{"formula": "CoAuCu4Sn6", "sg": "C2/m", "case": "(100) surface, 18.7 Å film", "xc": "r²SCAN", "surface formation energy [J m⁻²]": 1.06}